Simulation summary

Calculations on aluminogermanate sodalite Li4Al3Ge3O12I with DFT-r2SCAN yield a highest polar longitudinal frequency of 907 cm-1.

Calculations on electrons in the conduction band of Sn2OF5 [C2/m] with r2SCAN+SOC yield a Seebeck coefficient at 900 K (doping 1e+18 per cm³) of -550 μV/K, a Seebeck coefficient at 900 K (doping 1e+19 per cm³) of -353 μV/K and a Seebeck coefficient at 900 K (doping 1e+20 per cm³) of -169 μV/K.

With DFT-r2SCAN, we obtain for Rb2Si4O9 [P63/m] (at 300 K) a lattice thermal conductivity within one 100 nm grain (a) of 3.1 W/(m K), a lattice thermal conductivity within one 100 nm grain (b) of 3.1 W/(m K) and a lattice thermal conductivity within one 100 nm grain (c) of 5.8 W/(m K).

When CaCN2 (R-3m) is measured, the density is 2.29 g/cm³ (hexagonal, 298 K). With DFT-r2SCAN, we obtain for CaCN2 [R-3m] an energy above hull of 0.0 meV/atom, a cohesive energy of 5.84 eV/atom and a density of 2.30 g/cm³.

With DFT-r2SCAN, we obtain for La3BeSbS7 [P63] (at 300 K) a lattice thermal conductivity within one 100 nm grain (a) of 0.82 W/(m K), a lattice thermal conductivity within one 100 nm grain (b) of 0.82 W/(m K) and a lattice thermal conductivity within one 100 nm grain (c) of 1.1 W/(m K).

Calculations on Ba3SrSi2 [Pmc21] (at 600 K) with DFT-r2SCAN yield a lattice thermal conductivity of 0.52 W/(m K), an isotopically pure lattice thermal conductivity of 0.52 W/(m K), a lattice thermal conductivity in 100 nm grains of 0.46 W/(m K), a lattice thermal diffusivity of 0.47 mm²/s, an isochoric heat capacity of 1.10 MJ/(m³ K) and a heat capacity weighted anharmonic linewidth percent of frequency of 7.1.

With HSE06+SOC, we obtain for hole transport in La2SnS5 [Pbam] a Seebeck coefficient at 300 K (doping 1e+18 per cm³) of 513 μV/K, a Seebeck coefficient at 300 K (doping 1e+19 per cm³) of 317 μV/K, a Seebeck coefficient at 300 K (doping 1e+20 per cm³) of 138 μV/K and a Seebeck coefficient at 300 K (doping 1e+21 per cm³) of 44 μV/K.

Calculations on BaPtSi [P213] with DFT-r2SCAN yield a mean linear thermal expansion at 300 K of 8.6 ppm/K, a mean linear thermal expansion from 300 to 1000 K of 9.1 ppm/K, a fully quasi harmonic thermal expansion at 300 K of 8.9 ppm/K, a mean Gruneisen parameter at 300 K of 1.31, a thermal pressure at 300 K of 2.1 MPa/K and a zero point swelling of 0.35 % of volume.